Computed values

crystal & space group & method & result & experimental value \\
\hline
Hf3ZrTeS4Se3 & Cm & r²SCAN+D3(BJ) & ρ 6.243 g/cm3; avg. NN distance r$_{NN}$ 2.604 Å; a-axis lattice constant 25.62 Å; b 3.714 Å; cell length c 6.437 Å; interaxial angle β in the conventional cell 103.6 deg & - \\
Pb$_{4}$TeSe$_{3}$ & No. 221 & DFT (PBEsol) & ρ 8.316 g/cm3; avg. NN distance r$_{NN}$ 3.100 Å; a-axis lattice constant 6.199 Å; average distance from Se to its 6 nearest neighbors 3.100 Å; average distance from Te to its 6 nearest neighbors 3.100 Å & - \\
In$_{2}$Al$_{3}$B$_{3}$N$_{8}$ & No. 6 & DFT (PBEsol) & ρ 4.896 g/cm3; avg. NN distance r$_{NN}$ 1.727 Å; a-axis lattice constant 5.385 Å; b 2.965 Å; cell length c 9.664 Å; interaxial angle β in the conventional cell 90.05 deg & - \\
SrCaBa2Zr4O12 & I4/mmm & DFT (PBEsol) & ρ 5.558 g/cm3; avg. NN distance r$_{NN}$ 2.237 Å; a-axis lattice constant 5.875 Å; cell length c 16.61 Å; average distance from Sr to its 12 nearest neighbors 2.908 Å; average distance from Ca to its 12 nearest neighbors 2.900 Å & - \\
Na$_{4}$Ta$_{3}$SbO$_{12}$ & No. 2 & DFT (PBE) & ρ 6.540 g/cm3; avg. NN distance r$_{NN}$ 2.080 Å; a-axis lattice constant 5.513 Å; b 5.572 Å; cell length c 7.839 Å; average distance from Ta to its 6 nearest neighbors 1.996 Å & - \\
zirconium disulphide & No. 62 & r2SCAN meta-GGA & ρ 4.738 g/cm3; avg. NN distance r$_{NN}$ 2.658 Å; a-axis lattice constant 6.834 Å; b 3.908 Å; cell length c 8.155 Å; average distance from S to its 3 nearest neighbors 2.683 Å & ZrS2 (hexagonal, P-3m1): density = 3.87 g/cm³ \\
Mg$_{8}$As$_{4}$BrCl$_{3}$ & No. 166 & DFT (PBE) & ρ 3.157 g/cm3; avg. NN distance r$_{NN}$ 2.730 Å; a-axis lattice constant 8.038 Å; cell length c 19.18 Å; average distance from Br to its 6 nearest neighbors 3.039 Å; average distance from Cl to its 6 nearest neighbors 3.027 Å & - \\
CsKNa$_{2}$Se$_{2}$ & No. 115 & r2SCAN meta-GGA & ρ 2.868 g/cm3; avg. NN distance r$_{NN}$ 3.253 Å; average distance from K to its 4 nearest neighbors 3.189 Å; average distance from Cs to its 4 nearest neighbors 3.380 Å & - \\
Ca$_{2}$CrWO$_{8}$ & No. 119 & DFT (PBE) & ρ 4.123 g/cm3; avg. NN distance r$_{NN}$ 1.841 Å; a-axis lattice constant 7.403 Å; cell length c 6.526 Å; average distance from Cr to its 4 nearest neighbors 1.659 Å; average distance from W to its 4 nearest neighbors 1.797 Å & - \\
ZrIn3N4 & Pm-3m & DFT (PBE) & ρ 7.747 g/cm3; avg. NN distance r$_{NN}$ 2.362 Å; a-axis lattice constant 4.724 Å; average distance from In to its 6 nearest neighbors 2.362 Å; average distance from Zr to its 6 nearest neighbors 2.362 Å & - \\
MnCoBiSb$_{3}$ & No. 6 & DFT (PBE) & ρ 8.598 g/cm3; avg. NN distance r$_{NN}$ 2.584 Å; a-axis lattice constant 5.800 Å; b 3.465 Å; cell length c 6.613 Å; interaxial angle β in the conventional cell 90.91 deg & - \\
GeSi$_{5}$P$_{8}$ & No. 6 & DFT (PBE) & ρ 2.645 g/cm3; avg. NN distance r$_{NN}$ 2.253 Å; a-axis lattice constant 9.603 Å; b 3.605 Å; cell length c 9.625 Å; interaxial angle β in the conventional cell 119.7 deg & - \\
ScTi3N4 & Pm-3m & DFT (PBE) & ρ 5.070 g/cm3; avg. NN distance r$_{NN}$ 2.155 Å; a-axis lattice constant 4.311 Å; average distance from Sc to its 6 nearest neighbors 2.155 Å; average distance from Ti to its 6 nearest neighbors 2.155 Å & - \\
TiV3O8 & Cm & DFT (PBE) & ρ 3.915 g/cm3; avg. NN distance r$_{NN}$ 1.823 Å; a-axis lattice constant 12.07 Å; b 3.727 Å; cell length c 6.481 Å; interaxial angle β in the conventional cell 107.0 deg & - \\
Ge$_{3}$CSi$_{16}$ & No. 1 & DFT (PBE) & ρ 2.869 g/cm3; avg. NN distance r$_{NN}$ 2.261 Å; a-axis lattice constant 6.600 Å; b 7.650 Å; cell length c 8.528 Å; average distance from Ge to its 4 nearest neighbors 2.413 Å & - \\
Ga2AlInO6 & R3 & DFT (PBE) & ρ 5.978 g/cm3; avg. NN distance r$_{NN}$ 1.955 Å; a-axis lattice constant 5.127 Å; cell length c 13.81 Å; average distance from Al to its 6 nearest neighbors 1.948 Å; average distance from Ga to its 6 nearest neighbors 2.047 Å & - \\
NaLiLa2Ti4O12 & I4/mmm & DFT (PBEsol) & ρ 4.995 g/cm3; avg. NN distance r$_{NN}$ 2.072 Å; a-axis lattice constant 5.433 Å; cell length c 15.57 Å; average distance from Na to its 12 nearest neighbors 2.794 Å; average distance from Li to its 12 nearest neighbors 2.792 Å & - \\
Co$_{2}$NiPt$_{2}$CuAl$_{6}$ & No. 25 & DFT (PBEsol) & ρ 8.634 g/cm3; avg. NN distance r$_{NN}$ 2.496 Å; a-axis lattice constant 2.985 Å; b 4.129 Å; cell length c 12.36 Å; average distance from Ni to its 8 nearest neighbors 2.533 Å & - \\
B$_{2}$NAs & No. 8 & DFT (PBEsol) & ρ 4.846 g/cm3; avg. NN distance r$_{NN}$ 1.699 Å; a-axis lattice constant 15.52 Å; b 2.969 Å; cell length c 4.934 Å; interaxial angle β in the conventional cell 90.14 deg & - \\
Sr$_{3}$InN$_{3}$ & No. 176 & DFT (PBEsol) & ρ 4.981 g/cm3; avg. NN distance r$_{NN}$ 2.318 Å; a-axis lattice constant 7.734 Å; cell length c 5.402 Å; average distance from In to its 3 nearest neighbors 2.113 Å & - \\
ScAlIn$_{2}$O$_{6}$ & No. 146 & DFT (PBEsol) & ρ 5.897 g/cm3; avg. NN distance r$_{NN}$ 1.983 Å; a-axis lattice constant 5.270 Å; cell length c 13.96 Å; average distance from Sc to its 6 nearest neighbors 2.114 Å; average distance from Al to its 6 nearest neighbors 1.942 Å & - \\
Na$_{4}$CrSO$_{8}$ & No. 38 & DFT (PBEsol) & ρ 2.755 g/cm3; avg. NN distance r$_{NN}$ 1.780 Å; a-axis lattice constant 7.029 Å; b 5.744 Å; cell length c 9.076 Å; average distance from Cr to its 4 nearest neighbors 1.645 Å & - \\
FeVO3 & R3c & r2SCAN meta-GGA & ρ 5.143 g/cm3; a-axis lattice constant 5.049 Å; average distance from Fe to its 6 nearest neighbors 2.073 Å & - \\
GaBNSb & No. 31 & r2SCAN meta-GGA & ρ 6.052 g/cm3; avg. NN distance r$_{NN}$ 1.852 Å; a-axis lattice constant 3.474 Å; b 5.966 Å; cell length c 5.727 Å; average distance from Sb to its 3 nearest neighbors 2.266 Å & - \\
hafnium diboride & No. 65 & DFT (PBE) & ρ 11.14 g/cm3; avg. NN distance r$_{NN}$ 2.048 Å; average distance from Hf to its 12 nearest neighbors 2.516 Å & HfB2 (hexagonal, P6/mmm): density = 11.2 g/cm³ (theoretical density) \\
NaGaSiGeO$_{6}$ & No. 5 & DFT (PBEsol) & ρ 4.355 g/cm3; avg. NN distance r$_{NN}$ 1.770 Å; a-axis lattice constant 9.790 Å; b 8.776 Å; cell length c 5.391 Å; interaxial angle β in the conventional cell 107.6 deg & - \\
spinel magnesium indate & No. 227 & DFT (PBE) & ρ 5.696 g/cm3; avg. NN distance r$_{NN}$ 2.096 Å; a-axis lattice constant 9.051 Å; average distance from In to its 6 nearest neighbors 2.212 Å & a = 8.83 Å (H1_1 (spinel type), diffraction) \\
V$_{3}$NbO$_{10}$ & No. 38 & DFT (PBE) & ρ 3.170 g/cm3; avg. NN distance r$_{NN}$ 1.722 Å; a-axis lattice constant 6.887 Å; b 6.913 Å; cell length c 8.928 Å; average distance from V to its 5 nearest neighbors 1.837 Å & - \\
GeSnSi$_{2}$O$_{8}$ & No. 143 & DFT (PBE) & ρ 2.785 g/cm3; avg. NN distance r$_{NN}$ 1.691 Å; a-axis lattice constant 5.284 Å; cell length c 9.259 Å; average distance from Si to its 4 nearest neighbors 1.623 Å; average distance from Sn to its 4 nearest neighbors 1.953 Å & - \\
Ga$_{2}$NAs & No. 26 & DFT (PBEsol) & ρ 5.811 g/cm3; avg. NN distance r$_{NN}$ 2.096 Å; a-axis lattice constant 3.575 Å; b 6.231 Å; cell length c 5.859 Å; average distance from Ga to its 2 nearest neighbors 2.012 Å & - \\
CaMg2AsN & C2/m & DFT (PBE) & ρ 2.720 g/cm3; avg. NN distance r$_{NN}$ 2.255 Å; a-axis lattice constant 15.99 Å; b 4.155 Å; cell length c 6.559 Å; interaxial angle β in the conventional cell 95.64 deg & - \\
Mg$_{2}$CdZnS$_{2}$O$_{2}$ & No. 6 & DFT (PBEsol) & ρ 3.958 g/cm3; avg. NN distance r$_{NN}$ 2.095 Å; a-axis lattice constant 5.907 Å; b 3.685 Å; cell length c 6.220 Å; interaxial angle β in the conventional cell 91.96 deg & - \\